Mn3HgSeSTe2 [P3m1, no. 156] was studied in WC, where its magnetization M equals 1.8 μB per atom. Ba3Ti4V2O15 [C2] was studied in r²SCAN, where its magnetization M equals 0.1 μB per atom. MoReTe4 [P-6m2, no. 187] was studied in r²SCAN, where its magnetization M equals 0.2 μB per atom. Within GGA-PBEsol, CoNi2Pd2 [R3m] is found to have a magnetization M of 0.8 μB per atom. Within HSE06, VSe2 [P-3m1, no. 164] (using the HfSe2 cell parameters) is found to have a magnetization M of 0.3 μB per atom. CeTi2Ga2Sb [P4mm, no. 99] (at 2 GPa) was studied in GGA-PBE, where its magnetization M equals 0.1 μB per atom. Within r²SCAN, TiCo [Pm-3m, no. 221] ((001) in-plane biaxial strain of +1.5%) (remark: doubtful) is found to have a magnetization M of 0.4 μB per atom. Within LDA, Fe2Co4InAl [R-3m, no. 166] (under biaxial strain of +3.6% in the (0001) plane, other dimensions fixed) is found to have a magnetization M of 1.3 μB per atom.